First-principles data

Task: estimate the CHGNet 0.3.0+D3(BJ) (machine-learned potential) result for HfGeTi2O8 [P2] (+2.4% isotropic strain within the (001) plane).
Answer: E_strain 11.03 meV per atom and mean in-plane normal stress in the tension-positive convention 6.139 GPa

Q: What does MACE-MPA-0 (machine-learned potential) give for PbFe2SnO6 [P4/mmm]?
A: The VRH shear modulus G is 40.24 GPa, the Young's modulus (Voigt–Reuss–Hill average) is 111.6 GPa, the elastic modulus C11 is 202.8 GPa, the elastic modulus C12 is 162.1 GPa, the elastic modulus C13 is 124.7 GPa and the elastic modulus C33 is 243.7 GPa.

Task: estimate the DFT (LDA) result for SnSiSe4 [P-3m1].
Answer: volumetric mass density 3.024 g cm⁻³, average nearest-neighbour interatomic distance 2.535 Å, unit-cell parameter a 5.642 Å, length of lattice vector c 18.43 Å and mean distance between the Se site and its first-shell neighbors 2.619 Å

Q: What does DFT-PBE give for MgSi3 [P-6m2]?
A: The average DOS within approximately ±0.2 eV of the Fermi level is 0.397 states/eV per atom, the elastic modulus C11 is 51.07 GPa, the elastic modulus C12 is 49.56 GPa, the elastic modulus C13 is 75.92 GPa, the elastic modulus C33 is 110.7 GPa and the elastic modulus C44 is 21.69 GPa.